the V2AlC (0001)/tetragonal ZrO2 (100) interface, fit 2 was studied in r2SCAN+rVV10, where its d_min (film–substrate) equals 1.94 Å and its interface dipole Δ equals 2.20 eV.
the Ni2In3 (01-11)/tetragonal BaTiO3 (100) interface was studied in r2SCAN+rVV10, where its d_min (film–substrate) equals 1.98 Å and its interface dipole Δ equals -0.0236 eV.
Within r2SCAN+rVV10, the TiAl3 (001)/AgAuF4 (100) interface is found to have a d_min (film–substrate) of 1.81 Å and an interface dipole Δ of -1.87 eV.
Within r2SCAN+rVV10, the NbSb2 (001)/InGaN2 (010) [wurtzite (10-10)] interface, fit 2 is found to have a d_min (film–substrate) of 1.96 Å and an interface dipole Δ of -0.493 eV.